Computed values

## ferroelectric orthorhombic hafnia, Hf-site Al next to Hf-site Si (AlHf–SiHf), charge 0, spin 1/2, about C1 symmetry, nucleus: Hf with 7 O at 2.05 to 2.41 Å, 2.41 Å from the atom with the most spin
DD-PBE0 on HSE06 geometries results
remark: a lower, rearranged state exists; the electron may be partly the host's own
net spin within the atom's Voronoi cell: -0.005 electrons